Calculated properties

- Si-for-Ga substitution at the Pd/GaN interface, Pd(001) on GaN(0001), 1.42×10¹⁴ per cm²: r2SCAN (remark: carriers limit the shift; a lone dopant may differ; an idealized interface; this method failed its lab check on Si and Ge) shift of the electron barrier (doped less clean) -0.60 eV
- molybdenum disulfide (0001) [R3m] with a CaTa<sub>4</sub>O<sub>11</sub>(10-12) [P6<sub>3</sub>22] overlayer: r2SCAN+rVV10 work of separation 0.26 J/m², shortest distance across 2.84 Å, interface dipole 0.71 eV
- H_i at the TiGe<sub>2</sub>(010)/Ge(001) interface, 1.24×10¹⁴ per cm²: HSE06 (remark: another sort of site lies lower; the contact is strongly strained; an idealized interface; the same calculation in r2SCAN failed its lab check) segregation energy (from the interior of Ge) -1.71 eV, segregation energy (from the interior of TiGe2) -0.41 eV, partition energy (inside TiGe2 less inside Ge) -1.30 eV
- aluminum nitride (10-10) [P6<sub>3</sub>mc] with a TiW(100) [Fd-3m] [bcc (100)] overlayer: r2SCAN+rVV10 (remark: this method failed a lab check: work of separation) work of separation 2.79 J/m²
- interface of Hg<sub>0.25</sub>Mg<sub>0.75</sub>Te with magnesium telluride grown on CdTe(001): HSE06 with spin–orbit coupling electron barrier from the first layer into the second 0.799 eV, hole barrier from the first layer into the second 0.337 eV, computed first layer's gap 1.799 eV, computed second layer's gap 2.935 eV
- HgCdTe<sub>2</sub>(100) [P-4m2] [zincblende (110)]/copper indium diselenide (110) [I-42d] heterointerface: r2SCAN+rVV10 with HSE06 band edges valence offset (film less substrate) -0.02 eV, conduction offset (film less substrate) -0.33 eV
- R3c BiFeO3(11-20) on F-43m SiGe(110): r2SCAN+rVV10 with HSE06 band edges valence offset (film less substrate) -2.70 eV, conduction offset (film less substrate) -0.33 eV
- film of crystalline NbAlC<sub>2</sub> on a-Al<sub>2</sub>O<sub>3</sub>, with 2 O/nm² at the interface: r2SCAN (remark: a learned potential made the glass; this method failed its lab check) effective work function 3.771 eV
- tribarium silicate (001) [I4/mcm] with an ytterbium(100) [Fm-3m] overlayer: r2SCAN+rVV10 (remark: this method failed a lab check: work of separation) work of separation 0.97 J/m²
- silver(111) deposited on magnesium titanate (0001) (ilmenite type): r2SCAN+rVV10 with HSE06 band edges electron barrier 2.48 eV
- interface of potassium tantalate with LaAl<sub>0.5</sub>Lu<sub>0.5</sub>O<sub>3</sub> grown on SrTiO<sub>3</sub>(001): a dielectric-dependent hybrid with spin–orbit coupling hole barrier from the first layer into the second -0.413 eV, computed first layer's gap 3.854 eV, computed second layer's gap 6.658 eV
- aluminum phosphide (100) [F-43m]/zinc tin phosphide (100) [I-42d] heterointerface, coincidence cell 3: r2SCAN+rVV10 (remark: not checked against measurements) valence offset (film less substrate) -0.76 eV, conduction offset (film less substrate) -0.17 eV
- indium(101)/single-layer hafnium disulfide junction: r2SCAN+rVV10 with HSE06 band edges (remark: this method failed a lab check: a barrier's change between two contacts, against spectra) electron barrier 0.246 eV, hole barrier 1.807 eV
- ytterbium on a gallium arsenide (001) substrate: r2SCAN with HSE06 band edges (remark: this method failed a lab check: a barrier's change between two contacts on one III–V crystal; this method failed a lab check: a barrier's change between two nitrides or other such compounds on Si or Ge) electron barrier 0.04 eV, hole barrier 1.18 eV [measured: Yb on GaAs: Schottky barrier for electrons = 0.67 eV (film, 1e+16 carriers per cm³, MOCVD-grown GaAs, metal deposited in UHV, I-V)]
- amorphous Sr0.8Al0.2O1.1 on GaN: r2SCAN with hybrid band edges (remark: a learned potential made the glass) hole barrier 0.342 eV
- interface of indium phosphide with In<sub>0.1875</sub>Al<sub>0.75</sub>Ga<sub>0.0625</sub>As grown on InP(001): HSE06 with spin–orbit coupling electron barrier from the first layer into the second 0.482 eV, hole barrier from the first layer into the second -0.151 eV, computed first layer's gap 1.384 eV, computed second layer's gap 1.716 eV
- P4/nmm ZrSiSe(001) on P-4m2 CdZnTe2(100) [zincblende (110)]: r2SCAN+rVV10 with HSE06 band edges (remark: this method failed a lab check: a barrier's change between two metals on one substrate) electron barrier 1.06 eV, hole barrier 0.47 eV
- MgCu<sub>2</sub> on an In<sub>2</sub>AsP(001) substrate: r2SCAN with HSE06 band edges (remark: this method failed its lab check) electron barrier -0.21 eV, hole barrier 0.96 eV
- titanium(0001) [P6<sub>3</sub>/mmc] with a Zr<sub>3</sub>GeO<sub>8</sub>(101) [I-42m] overlayer: r2SCAN+rVV10 (remark: an idealized interface; this method failed its lab check) inverse interface capacitance with relaxed ions -0.1 m²/F, added equivalent oxide thickness with relaxed ions -0.1 Å
- dinickel silicide (001) [Pnma]/gallium arsenate (01-12) [P3<sub>1</sub>21] interface: r2SCAN+rVV10 with HSE06 band edges (remark: this method failed a lab check: a barrier's change between two metals on one substrate) electron barrier 0.82 eV, hole barrier 4.49 eV
- Fdd2 PdF4(110) on P-3m1 SnSe2(0001): r2SCAN+rVV10 work of separation 0.38 J/m², shortest distance across 2.68 Å, interface dipole 2.58 eV
- I-42d CuGaSe2(103) on I-42d AgAlS2(103): r2SCAN+rVV10 (remark: not checked against measurements) valence offset (film less substrate) 1.23 eV, conduction offset (film less substrate) -0.71 eV
- zinc on an indium phosphide (110) substrate: r2SCAN interface energy 0.70 J/m²
- RbErO<sub>2</sub>(0001) [R-3m]/lanthanum yttrium oxide (110) [Pnma] heterointerface: r2SCAN+rVV10 with HSE06 band edges (remark: 4f levels left out) valence offset (film less substrate) 1.90 eV, conduction offset (film less substrate) 0.63 eV
- Pnma SrY2O4(001) on F-43m BeS(110): r2SCAN+rVV10 work of separation 1.33 J/m², shortest distance across 1.53 Å, interface dipole -0.98 eV
- P42/mnm MgF2(110) on F-43m InSb(110): r2SCAN+rVV10 work of separation 0.56 J/m², shortest distance across 2.39 Å, interface dipole 0.33 eV
- ScGa<sub>2</sub> on an AlGaN<sub>2</sub>(0001) substrate: r2SCAN interface energy 0.55 J/m²
- Ni impurity in Ag: r2SCAN slope of the stacking-fault energy 1.784 mJ/m² per at.%, stacking-fault energy of the pure metal 18.212 mJ/m², volume added per dissolved atom -7.258 Å³
- PbTa on amorphous SiO2: r2SCAN (remark: a learned potential made the glass) effective work function 4.092 eV, work function of the parted electrode 4.117 eV, unrelaxed work of separation 0.035 J/m²
- Zr_Ni substitutional defect at the interface between NiGe(010) and Ge(001), 0.78×10¹⁴ per cm²: r2SCAN (remark: another sort of site lies lower; an idealized interface; this method failed its lab check) segregation energy (from the interior of NiGe) -1.19 eV
- zirconium nitride (100) [Fm-3m]/rubidium hexachlorostannate (100) [Fm-3m] interface: r2SCAN+rVV10 with HSE06 band edges (remark: this method failed a lab check: a barrier's change between two metals on one substrate) electron barrier 0.66 eV, hole barrier 3.11 eV
- nickel on an aluminum antimonide (110) substrate: r2SCAN with HSE06 band edges (remark: this method failed a lab check: a barrier's change between two contacts on one III–V crystal; this method failed a lab check: a barrier's change between two nitrides or other such compounds on Si or Ge) electron barrier 0.92 eV, hole barrier 0.65 eV